Computed values

HSE06 ΔSCF on r2SCAN+rVV10 geometries run on α-cristobalite-type SiO2(101) with a surface NH2 concentration of 4.9 × 10¹⁸ m⁻², Zr atom (in C6H18N3Zr; bonded to 3 N, and to 2 N of the surface) of the adsorbed product of the step N-H* + Zr(NMe2)4 → N-Zr(NMe2)3* + HNMe2, surface coverage 0.61 nm⁻² (remark: its lab check passed, but had no case like this; one of several forms of this termination; the surface is metastable, as it has a lower form; its calibration, in a metal, may not carry over; the product may have lower forms; less sure for a transition metal in a compound) finished: Zr 3d5/2 core-level binding energy (CLBE, from the surface's pre-adsorption vacuum level, aligned to one measured peak) = 184.72 eV